Computed values

When tetragonal CeSnS4 in No. 123 is calculated with SevenNet-0 (machine-learned potential) (remark: doubtful: the cell and its end members may not have kept one structure), the mixing energy relative to CeS2 and SnS2 in the Fm-3m structure is 41.35 meV/atom.